Calculated properties

1. tetragonal H₂Mg: PBEsol lowest optical phonon at the zone centre (negative if imaginary) 182.2 cm⁻¹, mean electronic relative permittivity 4.128
2. CuLiS (F4̄3m), at 12 GPa: PBEsol+U lowest optical phonon at the zone centre (negative if imaginary) 245.1 cm⁻¹, mean electronic relative permittivity 6.464
3. AuCuSn₂ (P3̄m1), -3.6% uniaxial strain along [0001], other dimensions held: PET-OMAD-S (machine-learned potential) lowest optical phonon at the zone centre (negative if imaginary) 80.46 cm⁻¹
4. S₂SnZn (Pmm2): PBEsol lowest optical phonon at the zone centre (negative if imaginary) -99.18 cm⁻¹